Calculated properties

MgO in Fm-3m, Ti on Mg's site next to a vacancy of Mg, charge -1, spin 1/2, about Cs symmetry, nucleus: Mg with 6 O at 2.09 to 2.12 Å, 3.04 Å from the atom with the most spin, mean of 2 alike by r2SCAN on HSE06 geometries => magnesium-25 quadrupole coupling constant eQV_zz/h -0.97 MHz, N↑ − N↓ in the atom's Voronoi cell 0.002 electrons